Calculated properties

r²SCAN run on Pd4Au5Ga in C2/m finished: gallium electric field gradient (Vzz) = 6.29 ×10²¹ V/m², EFG asymmetry parameter η at the Ga site = 0.41, Ga quadrupolar coupling constant CQ (absolute value) = 26.0 MHz, Ga NQR frequency ν_NQR (highest line) = 13.4 MHz
r2SCAN+U run on CoO6Pt2 in P-31m finished: Co-3d N(EF) per eV per Co atom = 0.20, Pt-5d N(EF) per eV per Pt atom = 0.21, O-2p N(EF) per eV per O atom = 0.17